When LaLuAl2O6 (Imm2) (-1.5% (100) biaxial strain) is calculated with DFT-PBE, the electron band mass is 0.75 m_0. When PbHg4S5 (Imm2) (+1% (100) biaxial strain) is calculated with DFT (LDA), the electron band mass is 0.39 m_0. When NaLi2Sc3N3Cl3 (Cm) (+2.4% (010) biaxial strain) is calculated with DFT-PBEsol (remark: doubtful), the electron band mass is 0.91 m_0. When In2GaP3 (Cm) is calculated with DFT-PBE, the electron band mass is 0.06 m_0. When La2LuAl3O9 (Cmmm) (P = 6 GPa) is calculated with DFT-r2SCAN, the electron band mass is 0.51 m_0. When β-Si3N4 (P63/m) (+2% biaxial strain in the (11-20) plane) is calculated with GFN1-xTB (tight binding), the electron band mass is 1.37 m_0. Experiment gives Si3N4 (amorphous) an electron mass of 0.5 m_e (film, approximate value). When perovskite KZnF3 (Pm-3m) (-2.25% uniaxial deformation along [001]) is calculated with rSCAN, the electron band mass is 0.46 m_0. When CaHgGeSe3 (P-6) is calculated with DFT-PBE, the electron band mass is 1.53 m_0.